Calculated properties

Ag diffusion along the coincidence interface of Cu(111) with Ta-terminated trigonal Ta2N(0001) (matched at 13:9 surface cells, rotated by 13.9°, Ta2N strained by -1.2% and -1.2%) was studied in RPBE (remark: the same calculation in r2SCAN missed its lab check; an idealized interface), where its migration barrier of the pair of substitutional Ag and a vacancy on Cu sites (along [-101]) equals 1.13 eV and its migration barrier of the pair of substitutional Ag and a vacancy on Cu sites (along [1-21]) equals 1.13 eV.